First-principles data

DFT-PBEsol predicts that CuS in P42/mmc (+1.5% uniaxial strain along [110]) has a density of states within about 0.2 eV of the Fermi level of 0.376 states/eV per atom, a mean Fermi velocity of 6.490 10⁵ m/s, an energy relative to the unstrained cell of 0.025 meV/atom and a uniaxial stress, positive in tension of 0.045 GPa.
AM05 gives Fe3Co2Mn in No. 164 a density of states within about 0.2 eV of the Fermi level of 1.029 states/eV per atom, a spin polarisation near the Fermi level of 31.12 % and a largest spin moment on one atom of 2.552 μB.
DFT-PBE gives Zr4ZnPbC2 in No. 187 a density of states within about 0.2 eV of the Fermi level of 0.534 states/eV per atom.
DFT-PBEsol predicts that NiAs-type platinum monobismuthide in No. 194 has a density of states within about 0.2 eV of the Fermi level of 0.486 states/eV per atom and a mean Fermi velocity of 8.635 10⁵ m/s.